Simulation summary

[optB88-vdW] GeO2, (001) film, about 9 Å thick, with Se for the outermost O: E_vac − E_VBM = 6.45 eV
[LDA] ScZnAlO4 (R3m), (11-20) surface, 4.8 Å film: E_vac − E_VBM = 6.01 eV
[optB88-vdW] TaIrTe4, Nb replacing Ta in a sheet, 25% Nb-doped: E_vac − E_VBM = 4.57 eV
[HSE06+D3(BJ)] zinc-blende MgO (110), thickness t = 11.4 Å: E_vac − E_VBM = 6.63 eV [experiment: MgO (Fm-3m): ionisation energy = 6.7 eV (MIES)]
[PBE+D3(BJ)] rhombohedral WSSe (R3m, rhombohedral), 2D form, 3 layers thick (remark: doubtful): E_vac − E_VBM = 5.59 eV
[WC] CuPt-ordered GaAs0.5Sb0.5 (11-20) (R3m, rhombohedral), thickness t = 4.2 Å: E_vac − E_VBM = 4.96 eV
[PBE+D3] 2H-SiC (10-10), H-capped slab of thickness 5.3 Å: E_vac − E_VBM = 5.10 eV
[GGA-PBEsol] Mg3H2Cl4, (100) surface slab, thickness t ≈ 7 Å (ordered-cell indices), Br substitution at the outermost Cl sites: E_vac − E_VBM = 7.22 eV
[HSE06@PBE] alpha-MoO3 (Pnma, orthorhombic), 2D form, layer count 1: E_vac − E_VBM = 9.57 eV [experiment: MoO3 (Pnma): ionisation energy = 9.5 eV]
[HSE] rucklidgeite (PbBi2Te4), 2D form, layer count 1: E_vac − E_VBM = 5.69 eV
[LDA] monoclinic ordered Cd0.5Zn0.5Cl2 (P2/m, monoclinic), 2D form, layer count 1: E_vac − E_VBM = 8.13 eV
[HSE06@PBE] tetragonal YZnAsO (100) (P4/nmm, tetragonal), thickness t = 4.0 Å: E_vac − E_VBM = 4.71 eV
[r²SCAN] orthorhombic TlVO3 (010) (Pbcm, orthorhombic), thickness t = 21.9 Å: E_vac − E_VBM = 7.23 eV
[HSE] Sn2GeSSe5, Sb replacing Sn (next to 2 S and 4 Se) in a sheet, site fraction 1/6 (remark: doubtful): E_vac − E_VBM = 5.70 eV
[GGA-PBEsol] orthorhombic Cd2ZnTe3 (010) (Imm2, orthorhombic), thickness t = 13.5 Å: E_vac − E_VBM = 5.16 eV
[GGA-PBEsol] trigonal ordered In0.5Al0.5As0.5Sb0.5 (11-20) (P3m1, trigonal), thickness t = 10.8 Å: E_vac − E_VBM = 4.99 eV
[GGA-PBEsol] Ga3AlN2P2 (Cm), (010) surface, 8.8 Å film: E_vac − E_VBM = 5.38 eV
[PBE+D3(BJ)] monoclinic ordered InSe0.75S0.25 (Cm, monoclinic), 2D form, layer count 1 (remark: doubtful): E_vac − E_VBM = 6.04 eV
[HSE] As2Se3 (R-3m), sheet, 2 layers: E_vac − E_VBM = 5.37 eV
[r²SCAN] CrCl3, 2D form: E_vac − E_VBM = 7.42 eV
[r²SCAN] Li2VO3 (Cc), (010) surface, 4.2 Å film: E_vac − E_VBM = 3.43 eV
[r²SCAN] tetragonal TlSe (101) (I4/mcm, tetragonal), thickness t = 8.1 Å: E_vac − E_VBM = 5.21 eV
[r²SCAN] wurtzite InN (10-10), thickness t = 6.1 Å: E_vac − E_VBM = 5.27 eV
[GGA-PBE] TlSe-type TlInTe2 (101), thickness t = 5.4 Å: E_vac − E_VBM = 4.85 eV
[GGA-PBEsol] ZrSn2S6, sheet: E_vac − E_VBM = 6.57 eV
[GGA-PBE] B-type Sc2O3 (100), thickness t = 10.8 Å: E_vac − E_VBM = 5.75 eV
[HSE06@PBE] monoclinic ordered Cd0.6Hg0.2Zn0.2Te (010) (Cm, monoclinic), thickness t = 4.5 Å: E_vac − E_VBM = 5.69 eV
[GGA-PBE] cubic AlP (110), thickness t = 3.9 Å: E_vac − E_VBM = 6.05 eV
[PW91] K2S (Fm-3m), (111) surface, 17.2 Å film: E_vac − E_VBM = 3.26 eV
[GGA-PBEsol] orthorhombic BaH2 (010) (Pnma, orthorhombic), thickness t = 10.3 Å: E_vac − E_VBM = 3.60 eV
[GGA-PBEsol] tetragonal HfGeO4 (100) (I-4m2, tetragonal), thickness t = 7.7 Å: E_vac − E_VBM = 6.69 eV
[optB88-vdW] monoclinic ordered Ge0.5Si0.5O2 (001) (P2_1, monoclinic), thickness t = 7.1 Å: E_vac − E_VBM = 8.28 eV